Calculated properties

Compound & Space group & System & Functional & Result \\
\hline
Al2WO6 (aluminum tungsten oxide) & P-31m & (0001) facet, a half layer of Al termination above 3 O, from the bulk band edges & r²SCAN & CBM depth below vacuum 6.07 eV \\
LaTa3O9 & Pnma & Ta vacancy, site 4a at 0 0 0, in the growth that favours it most & r2SCAN with HSE06 band edges & ΔEf(q = -4) with the Fermi energy at the VBM 14.02 eV; ΔEf(q = -5) with the Fermi energy at the VBM 15.53 eV \\
Cu3PO4 (copper(I) phosphate) & P-3m1 & (0001) facet, 3 O termination above 3 Cu, from the bulk band edges & HSE06 & CBM depth below vacuum 3.91 eV \\
monoclinic ZrO2 & P21/c & F on O's site next to Y on Zr's site & r²SCAN & minimum energy found with respect to the nearest pair for charge 0 and defect–defect distance 4.91 Å 0.30 eV; minimum energy found with respect to the nearest pair for charge 0 and defect–defect distance 5.02 Å 0.30 eV \\